Simulation summary

According to PBEsol, As replacing Te in NiAs-type magnesium telluride (No. 194) (1-in-24 replacement) has a substitution energy of 1.5 eV.
At the PBEsol level, orthorhombic Nb₈Ge (No. 69) shows a calculated band gap of 0.0 eV.
At the PBEsol level, N substituting for O (5-fold site) in RbLiCrO4 (P63) (1 in 24) shows a calculated widest gap near the Fermi level of 2.071 eV.
At the r2SCAN+rVV10 level, a (110)-oriented surface of tetragonal Sc₂MoMn (No. 99) (4.3-Å-thick slab) shows a calculated band gap of 0.0 eV.
At the optB88-vdW level, a slab model of the (101) surface of Ir₃Si (~11 Å thick) shows a work function of 5.1 eV.
According to optB88-vdW, CuNiAl4Ru4 (P4/m) (remark: doubtful: it includes the strain energy of another functional's geometry) has a formation energy of -0.4 eV/atom.
According to PBEsol, CsKRb2Ca4As4 (I4mm) has a mean electron effective mass of 0.23 m_e.
According to r2SCAN, beta-NiB₄O₇ has a largest spin moment on one atom of 1.704 μB.
According to N12, hexagonal CeCuAl (No. 189) has a density of states within about 0.4 eV of the Fermi level of 2.893 states/eV per atom, a spin polarisation near the Fermi level of 49.04 % and a largest spin moment on one atom of 0.692 μB.
According to PET-OMAD-S (machine-learned potential), Cd replacing Ca in orthorhombic CaSc₂O₄ (calcium scandate) (No. 63) (1-in-6 replacement) has a substitution energy of 4.3 eV.
At the r2SCAN level, the (11-20) surface of MgPbSe2 (R3m) (12.0 Å film) shows an electron affinity of 3.1 eV.
According to HSE12, a (101)-oriented surface of tetragonal Hf₂Rh₂Au (No. 127) (10.3-Å-thick slab) (remark: doubtful: it includes the strain energy of another functional's geometry) has a surface energy of 1.9 J/m2.
At the rVV10 level, a 2D sheet of rhombohedral InS (indium monosulfide) (No. 166) (3-layer-thick film) shows a cleavage energy of 0.3 J/m2.
At the TM level, Co replacing Cu in rhombohedral Cu₃NbS₃Se (No. 160) (1-in-12 replacement) shows a net spin moment of the cell of 2 μB and a largest spin moment on one atom of 1.748 μB.
At the r2SCAN level, monoclinic Cs₂Ag₂CrTe₄ (No. 12) shows a formation energy of -0.6 eV/atom.
According to r2SCAN+rVV10, neutral interstitial Y in tetragonal YMn₂Ga₂C (No. 123) (relative to the pure elements, supercell of 24 atoms) has a formation energy of 6.1 eV.
According to r2SCAN, a (001)-oriented surface of cubic Cr₄AlTe₈ (No. 216) (16.6-Å-thick slab) has a calculated band gap of 0.0 eV.
According to vdW-DF-C09, Pd substituting for Ir in Ir2CuZn5 (I4/mmm) (1 in 8) has a density of states within about 0.4 eV of the Fermi level of 0.348 states/eV per atom.
According to PET-OMAD-S (machine-learned potential), orthorhombic Cd₂Pt₂SiGe (No. 26) (remark: doubtful: it relaxed to a cell whose proportions differ from the given one's by over 8%) has a formation energy of -0.4 eV/atom.
According to HSE06, rhombohedral NaLiMn₂Cl₆ (No. 146) has a largest spin moment on one atom of 4.591 μB.
According to r2SCAN-L, ZrRhPdAl (I-4m2) has a density of states within about 0.2 eV of the Fermi level of 0.425 states/eV per atom and a mean Fermi velocity of 2.482 10⁵ m/s.
At the PBEsol level, a neutral vacancy on the Sr sublattice in hexagonal SrPdIn (No. 187) (relative to the pure elements, supercell of 36 atoms) (remark: doubtful) shows a formation energy of 2.6 eV.
According to PBEsol+DMFT, TiGe (Cmcm) has a largest lasting moment of a d shell in the paramagnet of 0.079 μB, a largest instantaneous moment of a d shell of 1.644 μB and a mass enhancement of the quasiparticles of 1.171.
At the HSE06 level, the (100) surface of TiMn2Ga5 (I4/mmm) (3.8 Å film) shows a net magnetic moment of 1.2 μB/atom.
According to PET-OMAD-S (machine-learned potential), a (112̄0)-oriented surface of trigonal Y₂SSeH₂ (No. 164) (9.4-Å-thick slab) has a surface energy of 1.2 J/m2.
At the r2SCAN+SOC level, a (001)-oriented surface of orthorhombic K₂Pd₃Te₄ (No. 69) (6.7-Å-thick slab) (remark: doubtful: it includes the strain energy of another functional's geometry) shows a surface energy of 0.1 J/m2.
According to r2SCAN, Mo replacing Ca in orthorhombic Ca₂SnO₄ (calcium orthostannate) (No. 55) (1-in-8 replacement) has a substitution energy of 6.2 eV.
According to HSE06, a (101)-oriented surface of tetragonal Hf₅Fe₄Pd (No. 123) (9.1-Å-thick slab) has a calculated band gap of 0.0 eV.
At the PBEsol level, a neutral Zr-on-Al antisite (next to 5 Al, 8 Cu and 1 Zr) in ZrCu7Al5 (Cm) (26-atom cell) shows a density of states within about 0.4 eV of the Fermi level of 0.351 states/eV per atom.
At the r2SCAN level, a neutral vacancy on the Sc sublattice (site 1 of 3) in monoclinic YSc₅S₆ (No. 12) (supercell size: 36 atoms) shows a mean outward shift of the defect site's first shell of neighbours of 0.023 Å and a largest shift of a host atom of 0.058 Å.
At the PBEsol+DMFT level, a neutral Ir antisite on the Co site in cubic NbIrCo₄ (No. 216) (supercell size: 24 atoms) shows a largest lasting moment of a d shell in the paramagnet of 0.649 μB and a largest instantaneous moment of a d shell of 1.735 μB.
At the r2SCAN level, a (101̄1)-oriented surface of anti-CdCl2-type diyttrium carbide (15.2-Å-thick slab) shows a surface energy of 1.2 J/m2.